Computed values

formula & system & theory & remark & ¹⁷O C_Q [MHz] \\
\hline
amorphous InGaZnO4 of low density (5.53 g/cm³) & O atom (bonded to 3 In; 3.18 Å from the defect) at an O vacancy (charge 0; the missing O was bonded to 1 In, 1 Ga and 1 Zn; nearest metals Zn at 1.4 Å, Ga at 1.7 Å, In at 1.9 Å, Zn at 2.8 Å and Zn at 3.4 Å) & LAK on r2SCAN geometries & such values missed their lab check; a learned potential made the glass & 3.79 \\